DFT results

Within HSE06, orthorhombic barium nickelate [Pnma, No. 62] is found to have a calculated direct band gap of 3.41 eV, a density of 6.10 g cm⁻³ and an energy above the lowest-energy combination of other phases of -12 meV per atom.